crystal  space group  theory  calculated minimum direct band gap [eV]  experiment
α-quartz GeO2  P3221  r²SCAN+rVV10  4.24  band gap = 6.6 eV (hexagonal, quartz type)